DFT results

Ta2O5 (tantalum(V) oxide) (space group #65), (010) surface, 19.7 Å thick layer | PBE | CBM depth below vacuum 4.63 eV; vs measured: Ta2O5 (phase not stated): electron affinity 3.2 eV
MoSeTe (space group Cm), sheet, 2 layers | rev-vdW-DF2 (remark: doubtful) | CBM depth below vacuum 4.36 eV
ordered GaP0.2As0.4Sb0.4(100) slab (space group #44), 8.3 Å thick layer | BLYP | CBM depth below vacuum 3.48 eV
cubic aluminium arsenide(110) slab, 18.2 Å thick layer | PBEsol | CBM depth below vacuum 4.50 eV; vs measured: AlAs (zincblende, F-43m): electron affinity 3.5 eV (298 K)
AlN (aluminium nitride), (001)-oriented film, ~10 Å thick, outermost Al replaced by Sc | LDA | CBM depth below vacuum 2.60 eV
rutile TiO2 (space group P42/mnm), (001) surface, 5.9 Å film | PBEsol | CBM depth below vacuum 4.13 eV; vs measured: TiO2 (rutile, P42/mnm): electron affinity 4 eV (single crystal, vacuum-reduced n-type, derived using Au work function 4.9 eV, Au Schottky barrier height)
β-GaAlO3 (space group C2/m), (100) surface, 17.9 Å film | HSE06@PBE | CBM depth below vacuum 3.63 eV
ordered AlP0.4As0.6(11-20) slab (space group #160), 8.0 Å thick layer | RPBE | CBM depth below vacuum 4.15 eV
cubic gallium(III) nitride(110) slab, 8.1 Å thick layer | PBE | CBM depth below vacuum 4.14 eV; vs measured: GaN (P63mc): electron affinity 4.1 eV
HgZnTe2 (space group P3m1), (11-20) surface, 8.9 Å film | PBEsol | CBM depth below vacuum 3.92 eV
InGaMgO4(11-20) slab (space group #160), 8.4 Å thick layer | PBEsol | CBM depth below vacuum 4.24 eV
ferroelectric LiTaO3 (space group R3c), (11-20) surface, 5.2 Å film | r2SCAN | CBM depth below vacuum 2.15 eV